First-principles data

We ran r2SCAN on PBEsol geometries on randomly distributed Si vacancies in RhSi [Pnma] (12.0 per 100 lattice sites, or 24% of the Si sites) (remark: the lattice partly rebuilt itself on relaxing; a cell changed shape, which a film might not allow; not fully relaxed) and found that its approximate Si share of the projected DOS at the Fermi level is 8 % and its approximate Rh share of the projected DOS at the Fermi level is 92 %.
We ran r2SCAN on PBEsol geometries on Ru50Ti50 in amorphous form (melt-quenched) (remark: a learned potential made the glass) and found that its approximate Ru contribution to the projected density of states at the Fermi level is 53 % and its approximate Ti contribution to the projected density of states at the Fermi level is 47 %.
We ran r2SCAN on PBEsol geometries on randomly placed Ta atoms on Ir sites in Ir [Fm-3m] (2.9 per 100 lattice sites) and found that its approximate Ir share of the projected DOS at the Fermi level is 99 % and its approximate Ta share of the projected DOS at the Fermi level is 1 %.
When randomly placed Al atoms on Si sites in CoSi2 [Fm-3m] (2.9 per 100 lattice sites, or 4% of the Si sites) is calculated with r2SCAN on PBEsol geometries, the approximate Co share of the projected DOS at the Fermi level is 79 %, the approximate Si share of the projected DOS at the Fermi level is 21 % and the approximate Al share of the projected DOS at the Fermi level is 1 %.